Calculated properties

Crystal & Space group & Case & Functional & Remark & Calculated bandgap [eV] \\
\hline
Ba$_{2}$Y$_{2}$O$_{5}$ & C2/m, no. 12 & (010) surface plane, 6.4 Å thin film & HSE06 & - & 3.22 \\
Mg$_{5}$In$_{2}$Sn$_{2}$ & C2/m, no. 12 & (001) surface plane, 12.4 Å thin film & PBEsol & - & 0.00 \\
Mg$_{5}$Hf$_{3}$ & P4/mmm, no. 123 & (110) surface plane, 4.4 Å thin film & HSEsol & - & 0.00 \\
MgHg$_{4}$SeTe$_{4}$ & Imm2, no. 44 & (010) surface plane, 9.1 Å thin film & mBEEF & doubtful: the cells may differ in a second way, such as a distortion that only some of them made, so their differences needn't come from the stated change & 0.74 \\